According to r2SCAN, MnCr₃Hf₂ (C2/m) has a C44 of 72.2 GPa, a C55 of 80.7 GPa, a C66 of 68.4 GPa, a C15 of -12.9 GPa, a C25 of 12.0 GPa and a C35 of -20.9 GPa. According to r2SCAN, VSiSb (P4/nmm) (remark: metallic, and in good metals electrons carry most of the heat) has a Pugh ratio (K/G) of 1.20, a longitudinal speed of sound of 6.53 km/s, a vt of 4.10 km/s, a Debye sound velocity vD of 4.51 km/s, a characteristic Debye temperature Θ of 530 K and a minimal lattice thermal conductivity (k_min) of 1.3 W/(m·K).